DFT results

crystal & space group & case & functional & remark & substitution energy E$_{sub}$ [eV] \\
\hline
trigonal SiTe & P$\bar{3}$m1 & I-for-Te substitution (site 3 of 3), 1 out of 24 & HSE06 hybrid DFT & doubtful: it includes the strain energy of another functional's geometry & 0.81 \\